DFT results

At the B3LYP-D4/C-PCM with no outer waters level, aqueous [Ru(H2O)6]³⁺ (octahedral, doublet) shows a shortest bond length from Ru to water of 2.025 Å and a longest bond length from Ru to water of 2.084 Å.